compound & symmetry & theory & result \\
\hline
Cr3MnRh4 & I4/mmm & DFT (r2SCAN) & maximum sphere-projected spin moment 3.70 μB \\
La12Co5Ge & Immm & DFT (r2SCAN) & maximum sphere-projected spin moment 1.55 μB \\
RbBa2NpO5 & Immm & r2SCAN+U & maximum sphere-projected spin moment 1.84 μB \\
NaPtUSe3 & Cmcm & DFT (r2SCAN) & maximum sphere-projected spin moment 1.87 μB; energy of the most stable non-altermagnetic spin configuration with respect to the most stable altermagnetic one -53 meV per magnetic atom \\
BaGdAuTe3 & Cmcm & r2SCAN+rVV10 & maximum sphere-projected spin moment 7.02 μB; average spin splitting in the highest 1 eV of occupied states 0.012 eV; mean spin splitting ⟨ΔEs⟩ of the empty bands (lowest 1 eV) 0.005 eV; energy of the most stable non-altermagnetic spin configuration with respect to the most stable altermagnetic one 0.0 meV per magnetic atom \\
Li4CoPdO6 & C2 & r2SCAN+U & maximum sphere-projected spin moment 1.04 μB \\
ZrMoO4 & C2/m & r2SCAN+U & maximum sphere-projected spin moment 1.15 μB \\
V12Zn3Ga & Pmmm & DFT (r2SCAN) & maximum sphere-projected spin moment 1.31 μB \\